DFT results

Formula & Symmetry & System & Theory & Remark & Result \\
\hline
TiPt2S2Se4 & P3m1, trigonal & - & rVV10 & - & mean density of states in a window of roughly ±0.2 eV centred on EF 0.261 states/eV per atom \\
CaLaIn4 & Imm2 & -3% uniaxial strain along [100], other dimensions held & BEEF-vdW & - & mean density of states in a window of roughly ±0.2 eV centred on EF 0.565 states/eV per atom; E_strain 6.917 meV/atom; uniaxial normal stress (compression negative) -2.588 GPa \\
IrRh2Pt & I-4m2, tetragonal & - & HSEsol & - & mean density of states in a window of roughly ±0.2 eV centred on EF 0.908 states/eV per atom; mean Fermi velocity ⟨vF⟩ 5.518 10⁵ m/s \\
YZn2Ge & P4/mmm & +2.4% biaxial strain in the (001) plane & hybrid DFT (HSE06) & - & mean density of states in a window of roughly ±0.2 eV centred on EF 0.242 states/eV per atom; mean Fermi velocity ⟨vF⟩ 10.51 10⁵ m/s; E_strain 12.30 meV/atom; average in-plane stress (tensile positive) 4.129 GPa \\
Ga4AlP2Bi3 & R3m, rhombohedral & - & TASK & - & mean density of states in a window of roughly ±0.2 eV centred on EF 0.038 states/eV per atom \\
TaZrCN & R3m, rhombohedral & - & DFT-PBEsol & - & mean density of states in a window of roughly ±0.2 eV centred on EF 0.298 states/eV per atom; mean Fermi velocity ⟨vF⟩ 7.640 10⁵ m/s; direction-averaged Drude plasma frequency 6.781 eV; ωp (basal plane) 7.301 eV; Drude plasma energy ħω_p along the c axis 5.598 eV; ρ × λ (directional average) 9.206 10⁻¹⁶ Ω m² \\
Hf2Zr2C & P4/mmm, tetragonal & - & BEEF-vdW & doubtful & mean density of states in a window of roughly ±0.2 eV centred on EF 1.230 states/eV per atom \\
MgAuZn2Se4 & I-42m, tetragonal & - & r2SCAN+SOC & - & mean density of states in a window of roughly ±0.2 eV centred on EF 0.612 states/eV per atom \\
BaPbO3 & R3m, rhombohedral & - & OFR2 & - & mean density of states in a window of roughly ±0.2 eV centred on EF 0.300 states/eV per atom \\
gamma′-TaCo3 & - & +0.75% (001) biaxial strain & hybrid DFT (HSE06) & - & mean density of states in a window of roughly ±0.2 eV centred on EF 0.344 states/eV per atom; mean Fermi velocity ⟨vF⟩ 4.443 10⁵ m/s; E_strain 1.891 meV/atom; average in-plane stress (tensile positive) 3.398 GPa \\
RuPt & R-3m & - & optB86b-vdW & - & mean density of states in a window of roughly ±0.2 eV centred on EF 0.966 states/eV per atom; mean Fermi velocity ⟨vF⟩ 5.308 10⁵ m/s \\
ZrV4Mo3 & P4/mmm, tetragonal & - & DFT (r2SCAN) & - & mean density of states in a window of roughly ±0.2 eV centred on EF 1.200 states/eV per atom \\